Computed values

* CsCl-type ScPd: r²SCAN ε$_{1}$ at 633 nm -5.1, imaginary part of the dielectric constant at a wavelength of 633 nm 5.3